## FeNi (Pm-3m, No. 221)
DFT (PBEsol) results
crystal density: 8.535 g/cm^3
average nearest-neighbour interatomic distance: 2.437 Å
cell length a: 2.814 Å
d<sub>min</sub>(Ni–any atom): 2.437 Å
observed: FeNi (tetrataenite, P4/mmm): density = 8.275 g/cm³ (calculated from cell)

## Li<sub>3</sub>Ge (Fm-3m, No. 225)
DFT (PBEsol) results
crystal density: 2.658 g/cm^3